{"formula": "ordered Sn0.5Ge0.5Se2", "sg": "P2221", "case": "SL with (m, n) = (4, 4)", "xc": "GGA-PBEsol", "median of the optical transition energies [eV]": 4.224}